Computed values

When the recoil ejection of AsH from the surface of OH/H-terminated GaAs(110) surface, with one OH atop every topmost Ga and one H atop every topmost As (8.669 eV of recoil energy imparted along the outward normal to the entire AsH moiety, attached via 3 As–Ga bonds with its As lying 2.08 Å beneath the topmost atom, 1.35 nm² simulation cell, 0 K, single run) is calculated with r2SCAN molecular dynamics, the AsH displacement along the outward normal at t = 11.8 fs is 0.540 angstrom, the AsH displacement along the outward normal at t = 23.8 fs is 1.06 angstrom, the AsH displacement along the outward normal at t = 35.8 fs is 1.51 angstrom, the AsH displacement along the outward normal at t = 51.66 fs is 2.02 angstrom, the AsH displacement along the outward normal at t = 69.79 fs is 2.51 angstrom and the AsH displacement along the outward normal at t = 93.94 fs is 3.03 angstrom.